DFT results

r2SCAN molecular dynamics predicts that one impact of a neutral 5 eV H atom on Cu(111) without adsorbates (projectile launched perpendicular to the surface, aimed to miss one top-layer copper atom by 0.71 Å and another by 1.90 Å, 0 K target, depths taken from the highest host atom, negative above it) (remark: the total energy wasn't well conserved; one trajectory, not a mean; leaves out the loss to the electrons, which may be larger) has a potential energy change at 0.3 fs of -0.10 eV, a potential energy change at 2.2 fs of -1.08 eV, a potential energy change at 4 fs of -2.16 eV, a potential energy change at 5.8 fs of -0.36 eV, a potential energy change at 6.7 fs of 1.61 eV and a potential energy change at 8 fs of -1.13 eV. r2SCAN molecular dynamics predicts that one impact of a neutral 4 eV Xe atom on bare Pt(111) (incident at 45° from the normal, on a line that passes 1.37 Å from Pt at the top and 0.74 Å from Pt at the top, slab at 0 K, depths below the host's highest atom, negative above it) (remark: one trajectory, not a mean) has a potential energy change at 430.3 fs of 0.66 eV. r2SCAN molecular dynamics gives one impact of a neutral 25 eV He atom on W(100) without adsorbates (incident along the normal, on a line that passes 0.19 Å from W 1.5 Å below the top and 0.21 Å from W 4.7 Å below the top, slab at 0 K, depths below the host's highest atom, negative above it) (remark: one trajectory, not a mean) a potential energy change at 66 fs of 1.47 eV. r2SCAN molecular dynamics predicts that the recoil ejection of SiH from the surface of Si(111), with one H on each top Si atom, then modified (added H: 1.7 per nm²) (kick along the outward normal to the group SiH as a whole, which has 3 Si-Si bonds to the surface and whose Si lies 1.50 Å below the highest atom, 1.15 nm² cell at 0 K, one trajectory after a recoil of 9.896 eV) has a potential energy change at 6.73 fs of 0.79 eV, a potential energy change at 13.92 fs of 2.71 eV, a potential energy change at 22.43 fs of 4.98 eV, a potential energy change at 33.52 fs of 7.14 eV, a potential energy change at 47.79 fs of 7.71 eV and a potential energy change at 70.28 fs of 8.47 eV.